* niobium aluminum carbide (Nb₂AlC) (space group P6₃/mmc, #194), on the lattice of Zr2AlC: PBEsol+DMFT largest long-lived d-shell local moment in the paramagnetic state 0.066 Bohr magnetons, largest instantaneous d-electron local moment 1.713 Bohr magnetons, m*/m_band 1.094
* ordered Mg₀.₂₅Cd₀.₂₅Zn₀.₅Se (space group I4̄2m, #121): hybrid DFT (HSE06) mean atomic volume 25.3 Å^3/atom
* CsGeTaS5 (space group P-1): DFT (r2SCAN) calculated smallest direct gap 1.370 eV
* Tl2YBiS4 (space group P2/m), on the lattice of K2YBiS4: DFT (r2SCAN) average nearest-neighbor distance 2.883 Å, avg. NN distance at the Tl site (6 neighbors) 3.206 Å
* neptunium silicide (NpSi₃) (space group P4/mmm, #123), +0.8% biaxial strain in the (001) plane: PBEsol+D3(BJ) electronic density of states near the Fermi level (within about 0.4 eV) 1.091 states/eV per atom, largest atomic spin magnetic moment 1.958 Bohr magnetons, energy relative to the unstrained structure 2.046 meV per atom, mean in-plane stress (negative in compression) 2.395 GPa
* C₅H₄Cl₂OS₂ (space group C2/c, #15): SevenNet-0+D3(BJ) (machine-learned potential) (remark: without LO-TO splitting) top zone-centre optical mode 3165 cm-1
* Mg-Rh-Ga compound Mg₃Rh₄Ga (space group P4/mmm, #123): DFT (PBEsol) bulk modulus B0 144 GPa
* La-Cu-Ga compound La₃Cu₄Ga₄ (space group I4̄3m, #217): DFT (r2SCAN) lattice constant a 7.609 Å, calculated density 7.161 g cm⁻³, average nearest-neighbor distance 2.580 Å
* AlGeTe₃ (space group P3̄1m, #162): r2SCAN+rVV10 calculated density 5.356 g cm⁻³, average nearest-neighbor distance 2.594 Å, lattice constant a 6.938 Å, lattice constant c 7.176 Å, avg. NN distance at the Al site (6 neighbors) 2.839 Å
* Pb-Sn compound Pb₇Sn₂ (space group P3̄1m, #162): DFT (PBEsol) calculated band gap 0.00 eV
* ordered Al₀.₅Ga₀.₅Br₃ (space group Fm3̄m, #225): DFT (PBEsol) mean atomic volume 32.4 Å^3/atom
* lead manganese fluoride (PbMn₂F₆) (space group P3̄1m, #162), on the lattice of PbCo2F6: DFT (r2SCAN) average electron effective mass 0.62 m_e